Compound, Symmetry, Case, Method, Result
CsCl-type PdAl, -, "Sb at the Pd position, substitution level 1/16", r²SCAN+rVV10, density of states within about 0.4 eV of the Fermi level 0.268 states/eV per atom
Ir₃Rh₅Co₈, P3m1, "Cu at the Co position (site 8 of 8), 4.17% Cu-doped", r2SCAN, density of states within about 0.4 eV of the Fermi level 0.959 states/eV per atom; spin polarisation near the Fermi level -28.34 %; net spin moment of the cell 50.29 μB; largest spin moment on one atom 2.130 μB